Calculated properties

When CH3CCH2* dissociation to CH2CCH2* + H* at the (111) surface of copper is calculated with rev-vdW-DF2 (remark: this method missed its lab check), the activation barrier from the adsorbed reactant is 0.99 eV.
When borazine adsorbed on α-cristobalite SiO2(101) with 4.9 single silanols per nm² (coverage 0.61 per nm², intact) is calculated with r2SCAN+rVV10 (remark: this method missed its lab check), the adsorption energy (negative if bound) is -0.55 eV.
When an O atom (bonded to 1 In, 1 Ga and 2 Zn; 2.34 Å from the defect) at an O vacancy (charge +2; the missing O was bonded to 3 In and 1 Ga; nearest metals Ga at 2.2 Å, In at 2.2 Å, In at 2.3 Å, In at 2.6 Å and Ga at 3.4 Å) in amorphous InGaZnO4 is calculated with HSE06 on r2SCAN geometries (remark: such values missed their lab check; a learned potential made the glass), the quadrupole coupling C_Q of ¹⁷O is 3.52 MHz.
When gaseous C2H2 (10 Pa in 100 Pa of N2) is calculated with unimolecular rate theory on ωB97M(2)//PBE0-D3(BJ) (remark: the same calculation in ωB97M-V missed its lab check on main-group rates; faster routes may be missing), the log10 of an upper bound on the total one-step unimolecular decomposition rate in s⁻¹ (100 °C) is -65.3, the log10 of an upper bound on the total one-step unimolecular decomposition rate in s⁻¹ (200 °C) is -48.8, the log10 of an upper bound on the total one-step unimolecular decomposition rate in s⁻¹ (300 °C) is -38.1 and the log10 of an upper bound on the total one-step unimolecular decomposition rate in s⁻¹ (400 °C) is -30.6.
We ran r2SCAN ΔSCF on a F–O defect pair (F_C–O_i) in 4H-carborundum (4H polytype, charge +1, on the C site with 4 Si at 1.89 Å, atom: Si with 1 F at 1.74 Å and 3 C at 1.83 to 1.86 Å, 1.7 Å from the defect) (remark: such values missed their lab check; the frozen core may make Si's shifts 10 to 20% too large) and found that its core-level Si 2p binding-energy shift (relative to the same site in the perfect crystal) is 1.62 eV, its core-level Si 2p binding-energy shift (relative to the mean over Si's sites in the perfect crystal) is 1.64 eV, its initial-state part of the Si 2p shift (relative to the same site in the perfect crystal) is 1.50 eV and its final-state (screening) part of the Si 2p shift (relative to the same site in the perfect crystal) is 0.12 eV.
We ran a collision-limit estimate on CCSD(T)//PBE0-D3(BJ) on the gas-phase reaction GaBr3(NH2Me) → GaBr3 + MeNH2 (remark: not checked against measurements) and found that its log10 of an upper bound on the high-pressure rate constant in s⁻¹ (200 °C) is 2.3, its log10 of an upper bound on the high-pressure rate constant in s⁻¹ (300 °C) is 5.1 and its log10 of an upper bound on the high-pressure rate constant in s⁻¹ (400 °C) is 7.0.
We ran r2SCAN+rVV10 on AlMe3 adsorbed on InP(100)-(2×2), ending in P dimers with one H each (coverage 0.72 per nm², intact) (remark: at best metastable, as a reacted form is lower in r2SCAN+rVV10) and found that its net Bader charge on the adsorbate is -0.02 e and its vacuum level shift on adsorption is 0.40 eV.
We ran PW6B95-D3(BJ)//ωB97X-D3(BJ) on the reactant complex of the gas-phase reaction MoO2Br2 + SiH3NHSiH3 → MoO2(N(SiH3)2)Br + HBr (singlet; second reactant: a molecular model of an imide bridge; surface modeled: silicon nitride) (remark: not checked against measurements) and found that its enthalpy at 298 K relative to the separated reactants is -35.8 kJ/mol.